At the DFT-r2SCAN level, a neutral silicon vacancy (V<sub>Si</sub>) in ordered Sn<sub>0.5</sub>Ge<sub>0.25</sub>Si<sub>0.25</sub> in P-3m1, trigonal (pure-element reservoirs, 32-atom supercell) shows a defect formation energy of 0.0 eV.
At the PET-OMAD-S (machine-learned potential) level, a neutral Sc vacancy in Sc3TlB in Pm-3m (35-atom cell, from the pure elements) shows a defect formation energy of 3.7 eV.
At the optB86b-vdW level, a neutral titanium vacancy (V<sub>Ti</sub>) (site 2 of 2) in WTi<sub>2</sub>IrO<sub>8</sub> in Cmm2, orthorhombic (pure-element reservoirs, 24-atom supercell) (remark: doubtful: it includes the strain energy of another functional's geometry) shows a defect formation energy of 8.2 eV.
According to DFT-PBEsol, a neutral O interstitial in K3CrO8 in I-42m (24-atom cell, from the pure elements) has a defect formation energy of 1.0 eV.
At the DFT-r2SCAN level, a neutral gold interstitial (Au<sub>i</sub>) in Ni<sub>6</sub>AuAg<sub>3</sub>In<sub>2</sub> in P3m1, trigonal (pure-element reservoirs, 36-atom supercell) shows a defect formation energy of -0.5 eV.
At the r²SCAN+D3(BJ) level, a neutral cesium interstitial (Cs<sub>i</sub>) in Cs<sub>3</sub>GeF<sub>7</sub> in P4/mbm, tetragonal (pure-element reservoirs, 44-atom supercell) (remark: doubtful: it includes the strain energy of another functional's geometry) shows a defect formation energy of 2.2 eV.
At the PET-MAD-S 1.6 (machine-learned potential) level, a neutral strontium vacancy (V<sub>Sr</sub>) in Ba<sub>8</sub>Sr<sub>2</sub>Ca in P-1, triclinic (pure-element reservoirs, 33-atom supercell) shows a defect formation energy of 0.9 eV.
At the DFT-PBEsol level, a neutral Ir vacancy in Zr2IrNi3Si4 in P-4m2 (40-atom cell, from the pure elements) shows a defect formation energy of 2.0 eV.
At the r²SCAN+SOC level, a neutral yttrium vacancy (V<sub>Y</sub>) (next to 2 Al and 4 S) in Y<sub>4</sub>AlS<sub>3</sub> in Cmmm, orthorhombic (pure-element reservoirs, 32-atom supercell) (remark: doubtful: it includes the strain energy of another functional's geometry) shows a defect formation energy of 2.3 eV.
According to DFT-r2SCAN, a neutral copper interstitial (Cu<sub>i</sub>) in CuInTe<sub>2</sub> in Pmn2<sub>1</sub>, orthorhombic (pure-element reservoirs, 32-atom supercell) has a defect formation energy of 1.1 eV.
According to r²SCAN+SOC, a neutral Al vacancy in Pt5Al in P4/mmm (54-atom cell, Al-rich) (remark: doubtful: it includes the strain energy of another functional's geometry) has a defect formation energy of 2.5 eV.
According to DFT-r2SCAN, a neutral Zr-on-Ti antisite in MgZr2Ti in P4/mmm (36-atom cell, from the pure elements) has a defect formation energy of 0.2 eV.
At the SevenNet-l3i5 (machine-learned potential) level, a neutral calcium vacancy (V<sub>Ca</sub>) (3-fold site) in Ca<sub>5</sub>Bi<sub>3</sub> in P6<sub>3</sub>/mcm, hexagonal (supercell of 32 atoms, under calcium-rich conditions) shows a defect formation energy of 1.3 eV.
At the DFT-r2SCAN level, neutral interstitial carbon (C<sub>i</sub>) in ordered Fe<sub>3</sub>Ge<sub>0.5</sub>Si<sub>0.5</sub> in P4/mmm, tetragonal (pure-element reservoirs, 32-atom supercell) (remark: doubtful: it includes the strain energy of another functional's geometry) shows a defect formation energy of 2.4 eV.
According to DFT-HSE06, a neutral nitrogen interstitial (N<sub>i</sub>) in Y<sub>3</sub>N<sub>2</sub> in R-3m, rhombohedral (supercell of 35 atoms, under nitrogen-rich conditions) (remark: doubtful: it includes the strain energy of another functional's geometry) has a defect formation energy of -3.0 eV.
According to DFT-PBEsol, a neutral rhodium vacancy (V<sub>Rh</sub>) (next to 2 Ir and 10 Rh) in IrRh<sub>7</sub> in Fm-3m, cubic (supercell of 32 atoms, under rhodium-rich conditions) has a defect formation energy of 2.1 eV.
According to DFT-PBEsol, neutral carbon on the nitrogen site (C<sub>N</sub>) (site 2 of 2) in Zr<sub>8</sub>Ge<sub>2</sub>C<sub>3</sub>N<sub>3</sub> in P-3m1, trigonal (pure-element reservoirs, 48-atom supercell) has a defect formation energy of 1.5 eV.
At the SevenNet-l3i5 (machine-learned potential) level, a neutral potassium vacancy (V<sub>K</sub>) in KLaSiSe<sub>4</sub> in P2<sub>1</sub>, monoclinic (pure-element reservoirs, 28-atom supercell) shows a defect formation energy of 2.6 eV.
According to DFT-PBEsol, a neutral sodium interstitial (Na<sub>i</sub>) in CsNa<sub>2</sub>P in Pmmn, orthorhombic (pure-element reservoirs, 32-atom supercell) has a defect formation energy of 1.2 eV.
At the rMS-RPBEl level, a neutral copper vacancy (V<sub>Cu</sub>) (site 1 of 2) in Cu<sub>4</sub>ZnAl<sub>3</sub> in Pmma, orthorhombic (pure-element reservoirs, 32-atom supercell) (remark: doubtful: it includes the strain energy of another functional's geometry) shows a defect formation energy of 0.5 eV.
At the rev-vdW-DF2 level, neutral molybdenum on the tungsten site (Mo<sub>W</sub>) (next to 2 Mo and 6 W) in W<sub>8</sub>Mo in I4/mmm, tetragonal (supercell of 27 atoms, under tungsten-rich conditions) (remark: doubtful: it includes the strain energy of another functional's geometry) shows a defect formation energy of 0.0 eV.
At the vdW-DF-C09 level, a neutral palladium vacancy (V<sub>Pd</sub>) (10-fold site) in Pd<sub>7</sub>ZnAs<sub>2</sub>Te<sub>2</sub> in I4/mmm, tetragonal (pure-element reservoirs, 24-atom supercell) (remark: doubtful: it includes the strain energy of another functional's geometry) shows a defect formation energy of 1.7 eV.
At the PET-OMat-S (machine-learned potential) level, a neutral lanthanum vacancy (V<sub>La</sub>) in LaNiGe in P6<sub>3</sub>/mmc, hexagonal (pure-element reservoirs, 24-atom supercell) shows a defect formation energy of 4.0 eV.
According to r²SCAN+D4, a neutral gallium interstitial (Ga<sub>i</sub>) in ordered Ga<sub>0.75</sub>Al<sub>0.25</sub>Sb in P-4m2, tetragonal (pure-element reservoirs, 32-atom supercell) has a defect formation energy of 2.2 eV.